When scission of surface-bound Ir(CO)₃ into surface-bound Ir(CO)₂ and CO on Ir(100) is calculated with rev-vdW-DF2 (remark: this method puts whole depositions too far uphill), the reaction energy relative to isolated adsorbed species, without coadsorbate interactions is -0.24 eV.